Task: estimate the evGW@r2SCAN result for BaGe3O4 (P-62c) (+2.4% biaxial strain in the (10-10) plane, other dimensions held).
Answer: computed smallest direct gap 3.857 eV